Calculated properties

intermetallic Sc₄Pt₂CuZn, slab cut parallel to the (11-20) plane, t_film ≈ 9 Å, surface ∥ parent {110}_cubic, outermost Cu → Au by GGA-PBEsol => DOS within ~0.2 eV of E_F 0.817 states/eV per atom
NiBiTe in Pmn21, (110) surface, 12.7 Å film by r²SCAN => DOS within ~0.2 eV of E_F 0.584 states/eV per atom
(1 1 0) intermetallic AgCu₅Zn₄ surface in P4/mmm, thickness t = 4.2 Å by GGA-PBEsol (remark: doubtful: the cells may differ in a second way, such as a distortion that only some of them made, so their differences needn't come from the stated change) => DOS within ~0.2 eV of E_F 0.403 states/eV per atom
(10-10) NiAs-type CoS surface, thickness t = 8.6 Å by r²SCAN => DOS within ~0.2 eV of E_F 0.822 states/eV per atom
intermetallic WPt₅ in Cmmm by HSE => DOS within ~0.2 eV of E_F 0.602 states/eV per atom
intermetallic Ta₅W in Cmmm by GGA-PBEsol => DOS within ~0.2 eV of E_F 1.110 states/eV per atom
GdB₂ (gadolinium boride), slab cut parallel to the (11-20) plane, ≈8 Å thick, Gd → Sc substitution at the outermost Gd sites by HISS => DOS within ~0.2 eV of E_F 0.228 states/eV per atom, spin polarization near E_F -34.49 %, largest on-site spin moment 7.123 μ_B
CaPt₂GaSi (calcium platinum gallium silicide) in P4/nmm, (1 0 0) face, thickness t = 4.1 Å by GGA-PBEsol (remark: doubtful) => DOS within ~0.2 eV of E_F 0.485 states/eV per atom
(1 1 0) intermetallic Ir₂ZnAl surface in Fm-3m, thickness t = 6.3 Å by r2SCAN+SOC (remark: doubtful) => DOS within ~0.2 eV of E_F 0.654 states/eV per atom
(1 1 0) ordered RuGe₀.₂Si₀.₈ surface in P4/mmm, thickness t = 6.2 Å by N12 => DOS within ~0.2 eV of E_F 0.537 states/eV per atom
(11-20) intermetallic Mg₂LaZn₂Sn₂ surface in R-3m, thickness t = 11.7 Å by optPBE-vdW (remark: doubtful) => DOS within ~0.2 eV of E_F 0.414 states/eV per atom
intermetallic Ag₄Cu, slab cut parallel to the (001) plane, ~11 Å thick ({103} of the parent tetragonal lattice), outermost Ag replaced by Pd by GGA-PBEsol => DOS within ~0.2 eV of E_F 0.336 states/eV per atom